{"compound": "(301)-oriented MnCo8 surface", "space_group": "I4/mmm", "method": "r2SCAN", "work function φ [eV]": 4.87}
{"compound": "(001)-oriented LiMg3Zn surface", "space_group": "Cmcm", "method": "r2SCAN", "work function φ [eV]": 3.90}
{"compound": "HfTiAl", "space_group": "P63/mmc", "system": "(10-13) surface", "method": "PBEsol", "work function φ [eV]": 3.88}
{"compound": "(110)-oriented LiNb2O5 surface", "space_group": "Cmcm", "method": "r2SCAN", "work function φ [eV]": 3.04}
{"compound": "(310)-oriented Mn3Pd7 surface", "space_group": "C2/m", "method": "r2SCAN+rVV10", "work function φ [eV]": 4.53}
{"compound": "(110)-oriented half-Heusler MnCoSb surface", "method": "r2SCAN", "work function φ [eV]": 4.31}
{"compound": "(001)-oriented SrPd8Cu4 surface", "space_group": "I4/mmm", "method": "r2SCAN", "work function φ [eV]": 4.40}
{"compound": "(001)-oriented HoSe2 surface", "space_group": "P4/nmm", "method": "r2SCAN+rVV10", "work function φ [eV]": 5.24}
{"compound": "(10-11)-oriented W6Mo surface", "space_group": "R-3", "method": "r2SCAN", "work function φ [eV]": 4.22}
{"compound": "(102)-oriented Hf4AlP surface", "space_group": "P4/mcc", "method": "r2SCAN", "work function φ [eV]": 3.62}
{"compound": "(111)-oriented L12 Fe3Ge surface", "method": "r2SCAN", "work function φ [eV]": 4.65}
{"compound": "(11-24)-oriented SrNi2Ge surface", "space_group": "P63/mmc", "system": "spin polarisation off", "method": "r2SCAN", "work function φ [eV]": 3.28}
{"compound": "(100)-oriented TiNi6Cu surface", "space_group": "P4/mmm", "method": "r2SCAN", "work function φ [eV]": 4.65}
{"compound": "(110)-oriented HfPdCu surface", "space_group": "I4mm", "method": "r2SCAN", "work function φ [eV]": 4.40}
{"compound": "(111)-oriented Zr3In surface", "space_group": "Pm-3m", "method": "r2SCAN+rVV10", "work function φ [eV]": 4.20}
{"compound": "(011)-oriented Ta3AlC surface", "space_group": "Cmcm", "method": "r2SCAN", "work function φ [eV]": 4.17}
{"compound": "(10-1)-oriented Sc5O surface", "space_group": "C2/c", "method": "r2SCAN", "work function φ [eV]": 2.90}
{"compound": "(100)-oriented Y4Mg3Ir2 surface", "space_group": "P2/m", "method": "r2SCAN", "work function φ [eV]": 2.91}
{"compound": "(211)-oriented alpha-Fe surface", "expt.": "Fe (Im-3m): work function 4.31 eV (polycrystal)", "method": "r2SCAN", "work function φ [eV]": 4.03}
{"compound": "YCu2Ge2", "space_group": "I4/mmm", "system": "(103) surface", "method": "r2SCAN", "work function φ [eV]": 4.13}
{"compound": "(111)-oriented Fe3Si surface", "space_group": "P4/mmm", "method": "r2SCAN", "work function φ [eV]": 3.96}
{"compound": "NaIn2Ga", "space_group": "Pnma", "system": "(001) surface", "method": "r2SCAN+rVV10", "work function φ [eV]": 3.45}
{"compound": "MnFe3Al4", "space_group": "P4/mmm", "system": "(110) surface", "method": "r2SCAN", "work function φ [eV]": 4.50}
{"compound": "(111)-oriented Sc3TiPd4 surface", "space_group": "P4/mmm", "method": "r2SCAN", "work function φ [eV]": 3.54}